Within AM05, Ir substituting for Co (site 2 of 2) in Co2NiCuAl4 [P4mm] (1 in 8) is found to have a near-Fermi-level density of states (DOS, window half-width ≈ 0.4 eV) of 0.394 states/eV per atom, a degree of spin polarisation around EF of 0.52 %, a total spin moment ms of the cell of 0.107 Bohr magnetons and a largest local magnetic moment (spin contribution) of 0.039 Bohr magnetons.

Antimony-site sulfur in Sr2Ti2Sb2OF2 [I4/mmm, No. 139] (1/8 substitution) was studied in rev-vdW-DF2, where its near-Fermi-level density of states (DOS, window half-width ≈ 0.4 eV) equals 0.353 states/eV per atom.

Within TM, a neutral C interstitial in Hf4TiCN4 [I4/m] (30-atom cell) is found to have a near-Fermi-level density of states (DOS, window half-width ≈ 0.4 eV) of 0.323 states/eV per atom.

A neutral potassium monovacancy (3-fold site) in KSbO3-type KBiO3 (60 atoms/cell) was studied in optB88-vdW (remark: doubtful: the moment doesn't fit the electron count, so bands are partly filled on this k-mesh), where its total spin moment ms of the cell equals 0.722 Bohr magnetons and its largest local magnetic moment (spin contribution) equals 0.032 Bohr magnetons.